DFT results

SOGGA predicts that ordered NbSe0.5S0.5 (space group Pmm2) (1/1 superlattice) has an elastic Debye temperature of 472.1 K. MACE-MPA-0 (machine-learned potential) predicts that TiMn2B (space group Cmcm) has an elastic Debye temperature of 605.4 K. DFT-PBEsol predicts that K2Na2PoTe (space group P4/nmm) (2/2 superlattice) has an elastic Debye temperature of 161.8 K. PET-OMat-S (machine-learned potential) predicts that In2Al2PNSb2 (space group Pmm2) (1/1 superlattice) has an elastic Debye temperature of 243.9 K. DFT-PBEsol predicts that MgZrCo2Ni2 (space group Imm2) (1/1 superlattice) has an elastic Debye temperature of 471.4 K. PET-MAD-S 1.6 (machine-learned potential) gives La2Y2GePTe2 (space group Cmmm) (1/1 superlattice) an elastic Debye temperature of 267.2 K. PET-MAD-S 1.6 (machine-learned potential) gives Ca2AgMg (space group P2_1/m) an elastic Debye temperature of 222.5 K. PET-MAD-S 1.6 (machine-learned potential) predicts that W4BC (space group P2/c) (1/1 superlattice) has an elastic Debye temperature of 429.2 K. MACE-MPA-0 (machine-learned potential) predicts that La2FeRuGe2 (space group P-4m2) (1/1 superlattice) has an elastic Debye temperature of 253.0 K. PET-OMAD-S (machine-learned potential) gives ordered Ba0.5Ca0.5S0.5Te0.5 (space group P2_1/m) an elastic Debye temperature of 247.0 K. PET-OMat-S (machine-learned potential) predicts that Hf2Zr2RuRh3 (space group Amm2) (1/1 superlattice) has an elastic Debye temperature of 294.0 K. DFT-PBEsol gives Ir2Pb3 (space group P-3m1) an elastic Debye temperature of 153.9 K.